Simulation summary

At the RPBE on r2SCAN geometries level, the point defect Hf_Si in IrSi (iridium monosilicide) (Pnma) (rich limits set by the pure elements or spontaneous vacancies, ignoring other compounds) (remark: not checked against measurements) shows a heat of solution of bulk hafnium at the Ir-rich limit of -0.71 eV and a heat of solution of bulk hafnium at the Si-rich limit of 0.62 eV.
According to r2SCAN, O_i in amorphous InGaZnO4 with a low mass density of 5.53 g/cm³ (at a site where it rests at charge 0 as a peroxide ion, with O bonded to Zn at 1.89 Å, In at 2.10 Å, and O bonded to Ga at 1.88 Å, Zn at 2.13 Å) (remark: a learned potential made the glass; not checked against measurements, and a related check on crystals missed; a single hole may be bound too weakly; one site in one model; the holes would rather be in the valence band) has an E_CBM - E(0/-1) of 1.35 eV and an E(0/-1) - E_VBM of -0.10 eV.
At the transition-state theory on r2SCAN+rVV10 with RPBE's prefactor level, a single Zr atom adsorbed at a close-packed step of Ni(100) (remark: this method missed its lab check on barriers; the adatom is metastable, as it's lower once it enters or rearranges the surface; the prefactor is assumed, and may be tenfold off) shows an exchange rate per path for step descent at 25 °C of 940 s⁻¹, an exchange rate per path for step descent at 100 °C of 71000 s⁻¹, an exchange rate per path for step descent at 250 °C of 9.9e+06 s⁻¹ and an exchange rate per path for step descent at 400 °C of 1.5e+08 s⁻¹.
According to r2SCAN, the point defect Pt_Si in Ni3Si (trinickel silicide) (Pm-3m) (remark: not checked against measurements) has a defect formation energy of dissolved Pt, chemical potentials fixed by bulk Pt and bulk Si of 2.65 eV.
According to HSE06, a vanadium dopant on a Hf site in HfSiO4 (hafnium silicate) (I41/amd) (net spin 0 μB at charge +1 and 1 μB at charge 0) has a mass-weighted atomic displacement between the relaxed +1 and 0 charge states of 1.70 amu^½ Å and a largest atomic displacement between the +1 and 0 charge states of 0.10 angstrom.
According to r2SCAN+rVV10, the reaction SnH3* + F* + SiH4(g) → SnH4* + SiH3F(g) at a top Sn atom (originally bonded to 5 O and 1 F) on rutile-structured SnO2(110) after surface fluorination to 9.3 F/nm² (1.29 nm² cell) (remark: not checked against measurements; a state may be metastable; sensitive to the slab's thickness; the last uptake includes an O atom's return to its site) has a ΔE_rxn for the ligand-uptake step of -0.01 eV.
At the rev-vdW-DF2 level, substitutional defect Ga_Mo in an unsupported 2H-MoSe2 sheet one monolayer thick (remark: such values missed their lab check) shows an E(-1/-2) - E_VBM of 1.58 eV, an E_CBM - E(-1/-2) of -0.09 eV and an ε(-1/-2) vs. vacuum of -3.95 eV.
At the r2SCAN level, an O atom (bonded to 3 In and 1 Ga; 2.86 Å from the defect) at an O vacancy holding one H (charge -1; as H on metal; the missing O was bonded to 2 In and 2 Ga; nearest metals Ga at 1.9 Å, In at 2.1 Å, In at 2.2 Å, Ga at 2.3 Å and Ga at 3.6 Å) in non-crystalline In-Ga oxide of metal composition In:Ga = 1:1 (remark: such values missed their lab check; a learned potential made the glass; metals trap two of the electrons, and in HSE06 such forms are almost never as stable as charge +1; the sign means little, as η is near 1) shows a NQCC C_Q for ¹⁷O of 1.54 MHz and an electric field gradient asymmetry parameter of 0.93.
At the PBEsol level, randomly placed Rh atoms on Cu sites in Cu (Fm-3m) (2.9 per 100 lattice sites) shows an RMS atomic displacement from lattice sites of 0.02 angstrom and a greatest principal strain in any simulation cell with respect to the perfect crystal of equal volume, uncertain by ≤2 points of 0.2 %.
According to HSE06 on r2SCAN geometries, interstitial O at the ⟨a+c⟩ mixed TD in GaN (gallium nitride) (P63mc) (Burgers vector 1/3⟨11-23⟩, line along [0001], glide plane (1-100), lowest core structure found, one defect per 10.4 Å of line) (remark: not checked against measurements) has a lowest-formation-energy charge state in the dislocation core, EF at midgap of 1 e, a ground-state charge of the defect in bulk material away from the dislocation, EF at the middle of the band gap of 0.00 e, a +1/-1 charge-state transition energy at the dislocation core, referenced to the bulk valence band edge of 2.17 eV, a -1/-2 charge-state transition energy at the dislocation core, referenced to the bulk valence band edge of 2.19 eV, an ε(+2/0) − E_VBM in the bulk of 1.50 eV and an ε(0/-2) − E_VBM in the bulk of 2.81 eV.
At the LAK on r2SCAN geometries level, a Ga atom (bonded to 4 O; 3.34 Å from the defect) at an O vacancy with two H 3.4 and 5.8 Å away (charge +2; as one H on metal and a hydroxyl; the missing O was bonded to 2 Ga and 1 Zn; the metals nearest to the vacant site are Ga at 1.7 Å, Ga at 2.0 Å, Zn at 2.2 Å, Ga at 3.3 Å and Zn at 3.4 Å) in non-crystalline Ga-Zn oxide of metal composition Ga:Zn = 2:1 (remark: such values missed their lab check; a learned potential made the glass; includes a lasting rearrangement of the glass; the sign means little, as η is near 1) shows a gallium-71 quadrupolar coupling C_Q of 17.4 MHz.
According to r2SCAN, a Ga atom (bonded to 4 O; 3.93 Å from the defect) at an O vacancy holding one H (charge -1; as H on metal; the missing O was bonded to 1 In and 2 Ga; nearest metals In at 1.9 Å, Ga at 2.0 Å, Ga at 2.8 Å, Ga at 3.5 Å and Ga at 3.6 Å) in amorphous In-Ga oxide (In:Ga = 1:5) (remark: not checked against measurements; a learned potential made the glass; it may ionize in a larger cell; metals trap two of the electrons, and in HSE06 such forms are almost never as stable as charge +1; without the cell's charged background, about 0.2 eV higher per unit of positive charge; with the core hole its sign may differ) has an initial-state Ga 1s binding energy relative to the average for gallium in the defect-free film of -0.20 eV and an initial-state Ga 1s core-level binding energy shift relative to the same atom in the defect-free structure of -0.31 eV.
According to HSE06, the point defect Cd_Ge in cristobalite-like germanium diselenide (I-42d) (with the pure elements as reservoirs) (remark: not checked against measurements) has a formation energy with the Fermi level at midgap of 0.87 eV, an energetically most favorable charge state, Fermi level halfway between VBM and CBM of -2 e, a defect formation energy of the 0 charge state for EF at the valence band edge of 1.06 eV and a defect formation energy of the -2 charge state for EF at the valence band edge of 3.32 eV.
At the HSE06 on r2SCAN geometries level, an O atom (bonded to 3 Ga; 2.73 Å from the defect) at an O vacancy holding one H (charge -1; as H on metal; the missing O was bonded to 2 Ga and 1 Zn; nearest metals Ga at 1.6 Å, Ga at 1.6 Å, Zn at 2.3 Å, Ga at 2.9 Å and Ga at 3.1 Å) in non-crystalline Ga-Zn oxide of metal composition Ga:Zn = 5:1 (remark: such values missed their lab check; a learned potential made the glass; metals trap two of the electrons) shows a NQCC C_Q for ¹⁷O of 5.85 MHz.
According to RPBE//rev-vdW-DF2, H loss from adsorbed CH3CH2OH to give CH2CH2OH* and H* on Ru(0001) after preadsorption of 1.9 C5H5 per nm² (1.59 nm² cell) (remark: not checked against measurements) has a reaction energy for separately adsorbed reactants and products of 0.15 eV.
At the HISS level, the P_Ge-Bi_Ge complex in diamond-cubic germanium (Fd-3m) (net spin 1 μB at charge +1 and 0 μB at charge 0) (remark: one charge is never the lowest (negative U); it has rearranged away from the named sites; one vibration describes it poorly; such barriers missed their lab check, and real ones can be far lower) shows a Marcus activation energy for electron capture by the defect in charge state +1 of 0.00 eV, an Eb,p (classical, CC diagram, q = 0 before capture) of 0.04 eV and a ΔEb for h⁺ capture (Marcus), initial charge state 0 of 0.01 eV.